L21 MnNi₂Sb(110) surface, 8.3-Å-thick slab; PET-OMat-S (machine-learned potential); surface energy: 0.91 J/m2
SrNi₂Ge₂(100) surface in I4/mmm, 4.2-Å-thick slab; DFT (PBE); surface energy: 0.95 J/m2
AlCu(110) surface in P4/mmm, 7.9-Å-thick slab; EAM (force field); surface energy: 1.43 J/m2
zinc-blende AlSb(110) surface, 4.4-Å-thick slab; rVV10; surface energy: 0.57 J/m2
B1 AlN(110) surface, 4.3-Å-thick slab; DFT-LDA (remark: doubtful: it includes the strain energy of another functional's geometry); surface energy: 4.16 J/m2
SnGe₂Se₃(112̄0) surface in P3m1, 8.0-Å-thick slab; AM05 (remark: doubtful: it includes the strain energy of another functional's geometry); surface energy: 0.25 J/m2
ScAlGaN₃(010) surface in C2/c, 9.3-Å-thick slab; PET-OMAD-S (machine-learned potential); surface energy: 1.85 J/m2
TaMo4 in R-3m, (0001) surface, 13.7 Å film; SCAN (remark: doubtful: it includes the strain energy of another functional's geometry); surface energy: 3.04 J/m2
monoclinic NaOH(010) surface, 6.7-Å-thick slab; DFT (PBE) (remark: doubtful: it includes the strain energy of another functional's geometry); surface energy: 0.43 J/m2
chalcopyrite In₀.₅Ga₀.₅P(110) surface, 8.0-Å-thick slab; DFT (PBEsol); surface energy: 0.76 J/m2
inverse Heusler Cr₂CoAl(110) surface, 6.1-Å-thick slab; MACE-MPA-0 (machine-learned potential); surface energy: 2.06 J/m2
rock-salt LaTe(110) surface in Fm3̄m, 13.6-Å-thick slab; DFT-LDA (remark: doubtful: it includes the strain energy of another functional's geometry); surface energy: 0.83 J/m2